Calculated properties

Crystal	Space group	Functional	Magnetic moment per atom [Bohr magnetons per atom]
NTi	P-6m2	GGA-PBEsol	0.22